First-principles data

Formula & Case & Functional & Remark & ΔE_B(Zn 1s, initial state) with respect to the pristine-film Zn average [eV] & Defect-induced initial-state shift in the Zn 1s binding energy of the same atom [eV] \\
\hline
amorphous ternary oxide containing gallium and zinc in a mole ratio of 1 to 2 & Zn atom (bonded to 4 O; 3.54 Å from the defect) at an O vacancy (charge 0; the missing O was bonded to 2 Ga and 1 Zn; nearest metals Ga at 1.6 Å, Ga at 1.6 Å, Zn at 2.9 Å, Zn at 3.4 Å and Zn at 3.4 Å) & r2SCAN & not checked against measurements; a learned potential made the glass; includes a lasting rearrangement of the glass; with the core hole its sign may differ & 0.55 & -0.14 \\